Simulation summary

Within r2SCAN+rVV10, a two-dimensional crystal of WSe$_2$ (tungsten diselenide) is found to have a hole mass (harmonic mean over directions) of 0.421 m_e.

trigonal TiO$_2$ (titanium dioxide) in P3$_2$21 (+1.6% uniaxial strain parallel to [1$\bar{1}$00]) was studied in GFN1-xTB (tight binding) (remark: doubtful), where its hole mass (harmonic mean over directions) equals 2.651 m_e. In experiments on unstrained TiO2 (anatase, I41/amd), the hole mass is 0.8 m_e (298 K).

Within mBJ, ScNbO4 in P-4m2 (on the lattice of YNbO4) (remark: doubtful) is found to have a hole mass (harmonic mean over directions) of 2.117 m_e.

Pb2ZrTiO6 in P4/mmm was studied in r²SCAN (remark: doubtful), where its hole mass (harmonic mean over directions) equals 0.487 m_e.

Within r²SCAN, tetragonal NaLiI$_6$O$_{16}$ in P$\bar{4}$ (at 10 GPa) (remark: doubtful) is found to have a hole mass (harmonic mean over directions) of 1.552 m_e.

Within GGA-PBEsol, weberite-type Y$_3$TaO$_7$ in C222$_1$ (-1% uniaxial strain parallel to [010]) is found to have a hole mass (harmonic mean over directions) of 1.880 m_e, an energy relative to the unstrained cell of 1.054 meV/atom and a uniaxial stress, positive in tension of -2.403 GPa.

W2Mo2SSe7 in Pm was studied in GFN1-xTB (tight binding) (remark: doubtful: it relaxed to a cell whose proportions differ from the given one's by over 8%), where its hole mass (harmonic mean over directions) equals 0.675 m_e.

monoclinic HfO2 in P21/c (-3% uniaxial strain along [001], other dimensions held) was studied in optB88-vdW (remark: doubtful), where its hole mass (harmonic mean over directions) equals 2.637 m_e.